formula, space group, system, theory, defect formation energy [eV]
orthorhombic ordered Hf0.25Zr0.75, Pmm2, "neutral antisite Hf on the Zr sublattice (site 2 of 3), Zr-rich limit, 32-atom supercell", SevenNet-l3i5 (machine-learned potential), 0.01